First-principles data

Formula & Space group & Case & Method & Remark & Result \\
\hline
NaSrP & P-62m & electrons & HSE06 + SOC & - & thermoelectric power at 300 K and a carrier density of 1e+18 cm⁻³ -321 uV/K; thermoelectric power at 300 K and a carrier density of 1e+19 cm⁻³ -149 uV/K; thermoelectric power at 300 K and a carrier density of 1e+20 cm⁻³ -68 uV/K \\
In2TiO5 & Cmcm & electrons & r2SCAN + SOC & - & thermoelectric power at 300 K and a carrier density of 1e+18 cm⁻³ -541 uV/K; thermoelectric power at 300 K and a carrier density of 1e+19 cm⁻³ -345 uV/K; thermoelectric power at 300 K and a carrier density of 1e+20 cm⁻³ -163 uV/K; thermoelectric power at 300 K and a carrier density of 1e+21 cm⁻³ -43 uV/K \\
LiBaGe₂ & Pnma, orthorhombic & p-type carriers & HSE06 + SOC & - & thermoelectric power at 300 K and a carrier density of 1e+18 cm⁻³ 1 uV/K; thermoelectric power at 300 K and a carrier density of 1e+19 cm⁻³ 1 uV/K; thermoelectric power at 300 K and a carrier density of 1e+20 cm⁻³ 0 uV/K; thermoelectric power at 300 K and a carrier density of 1e+21 cm⁻³ -1 uV/K \\
ZnTiTeO₆ & P3̄1c, trigonal & electrons as charge carriers & HSE06 + SOC & - & thermoelectric power at 300 K and a carrier density of 1e+18 cm⁻³ -553 uV/K; thermoelectric power at 300 K and a carrier density of 1e+19 cm⁻³ -358 uV/K; thermoelectric power at 300 K and a carrier density of 1e+20 cm⁻³ -181 uV/K; thermoelectric power at 300 K and a carrier density of 1e+21 cm⁻³ -43 uV/K \\
C₅H₅Cs & Pnma, orthorhombic & p-type carriers & HSE06 + SOC & The holes are so heavy that they may hop rather than move in bands, which the calculation assumes & thermoelectric power at 300 K and a carrier density of 1e+18 cm⁻³ 800 uV/K; thermoelectric power at 300 K and a carrier density of 1e+19 cm⁻³ 602 uV/K; thermoelectric power at 300 K and a carrier density of 1e+20 cm⁻³ 403 uV/K; thermoelectric power at 300 K and a carrier density of 1e+21 cm⁻³ 204 uV/K \\
Y₂Ag₂Te₃Se & Cm, monoclinic & p-type carriers & HSE06 + SOC & - & thermoelectric power at 300 K and a carrier density of 1e+18 cm⁻³ 360 uV/K; thermoelectric power at 300 K and a carrier density of 1e+19 cm⁻³ 176 uV/K; thermoelectric power at 300 K and a carrier density of 1e+20 cm⁻³ 58 uV/K \\
CaIr₂B₂ & Fddd, orthorhombic & p-type carriers & r2SCAN + SOC & The undoped crystal's own electrons and holes change the coefficient by 10 μV/K or more up to 10²¹ per cm³ at 300 K, up to 10²¹ at 600 K and up to 10²¹ at 900 K, and the second set's often at heavier doping and lower temperature too. Those values hang on the overlap, and on giving electrons and holes the same relaxation time. r2SCAN can close a real gap. HSE06 gives these bands no gap & thermoelectric power at 300 K and a carrier density of 1e+18 cm⁻³ 11 uV/K; thermoelectric power at 300 K and a carrier density of 1e+19 cm⁻³ 11 uV/K; thermoelectric power at 300 K and a carrier density of 1e+20 cm⁻³ 11 uV/K; thermoelectric power at 300 K and a carrier density of 1e+21 cm⁻³ 16 uV/K \\
Ba₂SrWO₆ & C2/m, monoclinic & p-type carriers & r2SCAN + SOC & - & thermoelectric power at 300 K and a carrier density of 1e+18 cm⁻³ 683 uV/K; thermoelectric power at 300 K and a carrier density of 1e+19 cm⁻³ 486 uV/K; thermoelectric power at 300 K and a carrier density of 1e+20 cm⁻³ 295 uV/K; thermoelectric power at 300 K and a carrier density of 1e+21 cm⁻³ 141 uV/K \\
CsH₅P₂O₆ & C2/c, monoclinic & electrons as charge carriers & HSE06 + SOC & - & thermoelectric power at 300 K and a carrier density of 1e+18 cm⁻³ -574 uV/K; thermoelectric power at 300 K and a carrier density of 1e+19 cm⁻³ -377 uV/K; thermoelectric power at 300 K and a carrier density of 1e+20 cm⁻³ -192 uV/K; thermoelectric power at 300 K and a carrier density of 1e+21 cm⁻³ -71 uV/K \\
trirutile-type MgTa₂O₆ & - & electrons as charge carriers & r2SCAN + SOC & - & thermoelectric power at 300 K and a carrier density of 1e+18 cm⁻³ -674 uV/K; thermoelectric power at 300 K and a carrier density of 1e+19 cm⁻³ -476 uV/K; thermoelectric power at 300 K and a carrier density of 1e+20 cm⁻³ -278 uV/K; thermoelectric power at 300 K and a carrier density of 1e+21 cm⁻³ -90 uV/K \\
K₃ScSi₂O₇ & P6₃/mmc, hexagonal & p-type carriers & r2SCAN + SOC & - & thermoelectric power at 300 K and a carrier density of 1e+18 cm⁻³ 621 uV/K; thermoelectric power at 300 K and a carrier density of 1e+19 cm⁻³ 423 uV/K; thermoelectric power at 300 K and a carrier density of 1e+20 cm⁻³ 225 uV/K; thermoelectric power at 300 K and a carrier density of 1e+21 cm⁻³ 56 uV/K \\
CaZr(BO₃)₂ & R3̄, rhombohedral & electrons as charge carriers & r2SCAN + SOC & - & thermoelectric power at 300 K and a carrier density of 1e+18 cm⁻³ -681 uV/K; thermoelectric power at 300 K and a carrier density of 1e+19 cm⁻³ -483 uV/K; thermoelectric power at 300 K and a carrier density of 1e+20 cm⁻³ -288 uV/K; thermoelectric power at 300 K and a carrier density of 1e+21 cm⁻³ -117 uV/K \\